Q: What does r²SCAN+rVV10//rev-vdW-DF2 give for dissociation of adsorbed Al(N(CH3)2)2(EtCp) into Al(N(CH3)2)(EtCp) and N(CH3)2, both adsorbed, on Al-terminated NiAl(100) (remark: the same calculation in rev-vdW-DF2 missed its lab check; an adsorbate's ring lies on the surface, and has nearly left its metal)?
A: The activation energy from the adsorbed reactant is 0.88 eV.

Q: What does r2SCAN give for polar o-Hf0.5Zr0.5O2 with 6.25% of the cations replaced by Li and 4.69% of the O sites left vacant as compensation (stress-free, one Hf15Zr15Li2O61 SQS, most favourable unconstrained ferroelectric reversal path identified in a cell of 32 f.u.) (remark: not checked against measurements; the polar phase is strongly distorted)?
A: The energy barrier for polarization reversal is 11.4 meV per formula unit.

Task: estimate the rev-vdW-DF2 result for cyclo[CH2CH2CH2CH2CH2CH2CHCH]/η2-CuAl(001), Al/Cu termination, axes b < c < a (remark: this method missed its lab check on binding energies).
Answer: harmonic-oscillator adsorption free energy at 10 Pa, 200 °C -0.02 eV, harmonic-oscillator adsorption free energy at 10 Pa, 300 °C 0.27 eV and harmonic-oscillator adsorption free energy at 10 Pa, 400 °C 0.55 eV

Task: estimate the PW6B95-D3(BJ)//ωB97X-D3(BJ) result for RuCl4 + SiHCl3 → Ru(SiCl3)Cl3 + HCl (silylation, gas phase) (remark: not checked against measurements; a ground state's spin is unsure).
Answer: activation enthalpy at 298 K relative to the separated reactants on the singlet surface 94.3 kJ/mol

Q: What does LDA give for rs-AlN with 25 cation% Be and 25 cation% Ge (fully relaxed, single Al24Be12Ge12N48 SQS) (remark: the same calculation in HSE06 missed its lab check)?
A: The calculated bandgap (counting any defect levels) is 2.0 eV.

Q: What does PBEsol on r²SCAN geometries give for zinc diffusing by the vacancy mechanism in RuTi (space group Pm-3m) (on the Ru sublattice, in a pair with one Ru vacancy) (remark: the same calculation in r2SCAN missed its lab check; an upper bound)?
A: The diffusion activation energy at constant vacancy concentration is 4.03 eV.

Task: estimate the r²SCAN molecular dynamics result for the recoil ejection of Si from the surface of 4H-SiC(000-1) with one H on each top C atom (0.98 nm² slab at 0 K, Si launched at 17.81 eV along the outward normal from 1.70 Å below the top atom, 4 bonds to substrate C, single run).
Answer: perpendicular kinetic energy E⊥ of Si at 4.98 fs 15.49 eV, perpendicular kinetic energy E⊥ of Si at 10.49 fs 12.21 eV, perpendicular kinetic energy E⊥ of Si at 15.54 fs 10.61 eV, perpendicular kinetic energy E⊥ of Si at 22.23 fs 7.84 eV, perpendicular kinetic energy E⊥ of Si at 30.23 fs 4.76 eV and perpendicular kinetic energy E⊥ of Si at 39.55 fs 2.59 eV

Q: What does r2SCAN give for Se-substituted GaP (F-43m, 3.12% Se occupancy on the P site, 7.7×10²⁰ cm⁻³) (without spin-orbit coupling, periodic arrangement of neutral dopant atoms, undoped bulk r2SCAN cell dimensions) (remark: the same calculation in HSE06 missed its lab check)?
A: The calculated change in the gap between the host-like VBM and CBM on doping is -0.009 eV.

Q: What does optB88-vdW on rev-vdW-DF2 geometries give for an ordered monolayer of the alkene C8H8 (Si-H* + R-CH=CH2 → Si-CH2CH2R*, R = phenyl) on (110) face of Si with one Si–H bond per top-layer atom (remark: this kind of calculation missed its lab check)?
A: The grafting density that minimizes the energy per molecule (candidates 3.19 and 4.79) is 4.79 molecules/nm².

Q: What does PBEsol ΔSCF on HSE06 geometries give for a Si atom (bonded to 3 O at 1.63 to 1.65 Å and 1 Si at 2.53 Å; 1.3 Å from the defect's centre; 4.6 Å into the amorphous SiO2 from the interface) at an O vacancy (charge 0; 5.6 Å into the amorphous SiO2 from the interface) in a stack of Si(001)–SiO2 interface model 3 (remark: atoms' shifts narrowly missed their lab check; one small model of the interface; the frozen core made Si's shifts 12% too large in test molecules)?
A: The Si 2p binding energy shift with respect to the same atom without the defect is -0.57 eV, the Si 2p chemical shift due to initial-state effects, relative to the same atom in the defect-free system is -0.03 eV and the Si 2p chemical shift due to final-state effects, relative to the same atom in the defect-free system is -0.54 eV.

Task: estimate the r²SCAN ΔSCF result for an O atom (of a hydroxyl; neighbours Zn at 1.94 Å (which has 5 O), In at 2.19 Å (4 O), Ga at 2.32 Å (5 O); H at 0.988 Å; 0.99 Å from the defect) at interstitial H (charge -1; as a hydroxyl; nearest metals Zn at 2.4 Å, Zn at 2.4 Å, Ga at 2.6 Å, In at 2.7 Å and Ga at 3.0 Å) in a-In–Ga–Zn–O with cation ratio In:Ga:Zn = 1:3:6 (remark: a learned potential made the glass; metals trap two of the electrons, and in HSE06 such forms are almost never as stable as charge +1; includes a lasting rearrangement of the glass; without the cell's charged background, about 0.2 eV higher per unit of positive charge).
Answer: O 1s core-level shift (CLS) from the mean O binding energy in the pristine film 0.36 eV

Q: What does r²SCAN+rVV10 on rescaled r²SCAN geometries give for a B_i center in NbAl3 (space group I4/mmm) (p(B2H6) = p(H2) = 1 bar, assuming no compound formation) (remark: not checked against measurements)?
A: The base-10 logarithm of the solid solubility of boron at 100 °C in atoms per matrix atom is -16.0, the base-10 logarithm of the solid solubility of boron at 400 °C in atoms per matrix atom is -6.8 and the base-10 logarithm of the solid solubility of boron at 800 °C in atoms per matrix atom is -2.4.